Simulation summary

Within HSE06+D3(BJ), a neutral Nb interstitial in Hf3NbS8 (P-3m1) (36-atom cell) (remark: doubtful: the cells may differ in a second way, such as a distortion that only some of them made, so their differences needn't come from the stated change) is found to have a density of states within about 0.4 eV of the Fermi energy of 0.108 states/eV per atom.